Crystal; System; Theory; Remark; Shortest bond length Mo-Mo [Å]; Longest bond length Mo-Mo [Å]; Bond length Mo-Cl (to the adsorbate) [Å]
bare Mo(110) surface; "surface Mo atom (bonded to 10 Mo, and to Cl of the adsorbate; level with the adsorbate-free surface's top heavy atom; one of 3 alike) beside intact adsorbed WOCl4, at a coverage of 0.89/nm²"; r2SCAN+rVV10; "partly dissociated, with a bond stretched by over 18%; at best metastable, as a reacted form is lower"; 2.64; 3.17; 2.56